Computed values

r2SCAN meta-GGA predicts that (20-25)[1-210] STGB in hcp Ti (remark: r2SCAN puts another bulk phase lower; may depend on the cell's size) has a largest interstitial void radius, measured to the nearest nucleus of 2.26 angstrom.
r2SCAN meta-GGA gives the twin boundary on (41-53) in WC-type TaN (remark: a lower structure may exist) a largest interstitial void radius, measured to the nearest nucleus of 2.22 angstrom.